DFT results

DFT (PBEsol) predicts that the (110) surface of NiAu4Zn3 (P4/mmm) (4.4 Å film) has a γ_surf of 1.0 J m-2.
hybrid DFT (HSE06) predicts that the (100) surface of Pt2Ni8Ga (C2/m) (12.3 Å film) (remark: doubtful: it includes the strain energy of another functional's geometry) has a γ_surf of 1.7 J m-2.
DFT (r2SCAN) gives a tetragonal RhPt2(001) slab (I41/amd) (17.4 Å film) a γ_surf of 2.4 J m-2.
hybrid DFT (HSE06) predicts that a rhombohedral FeIr2Pd(11-20) slab (R3m) (6.7 Å film) (remark: doubtful: it includes the strain energy of another functional's geometry) has a γ_surf of 2.0 J m-2.
DFT (r2SCAN) gives the (100) surface of TiTaCu (P4/nmm) (4.8 Å film) a γ_surf of 2.3 J m-2.
DFT (r2SCAN) gives a tetragonal BaBiS2F(100) slab (P4/nmm) (8.4 Å film) a γ_surf of 0.4 J m-2.
PET-OMat-S (machine-learned potential) predicts that the (001) surface of LaRhGe (C2/m) (5.2 Å film) has a γ_surf of 0.6 J m-2.
MACE-MPA-0 (machine-learned potential) predicts that a monoclinic Y2Cu2Ga(010) slab (C2/c) (10.8 Å film) has a γ_surf of 1.2 J m-2.
DFT (r2SCAN) predicts that an orthorhombic IrSbS(100) slab (Pca21) (9.0 Å film) has a γ_surf of 1.3 J m-2.
SOGGA gives a tetragonal Ti3WNi2(110) slab (P4/mmm) (8.7 Å film) (remark: doubtful: it includes the strain energy of another functional's geometry) a γ_surf of 2.4 J m-2.
DFT (PBEsol) gives a monoclinic CaYAgS3(010) slab (P21/m) (7.8 Å film) a γ_surf of 0.8 J m-2.
r2SCAN+rVV10 predicts that a cubic Ti2NbIn(110) slab (Fm-3m) (11.6 Å film) has a γ_surf of 2.1 J m-2.
DFT (r2SCAN) gives a tetragonal SrCu2As2(100) slab (P4/nmm) (8.5 Å film) a γ_surf of 0.8 J m-2.
DFT (PBEsol) predicts that an orthorhombic Y7Pd2S2(010) slab (Imm2) (7.4 Å film) has a γ_surf of 1.5 J m-2.
Stillinger-Weber (force field) gives a trigonal HgZn2Se2Te(11-20) slab (P3m1) (8.4 Å film) a γ_surf of 0.7 J m-2.
hybrid DFT (HSE06) gives a trigonal BaLaAl2Ge2(11-20) slab (P-3m1) (4.3 Å film) (remark: doubtful: it includes the strain energy of another functional's geometry) a γ_surf of 0.9 J m-2.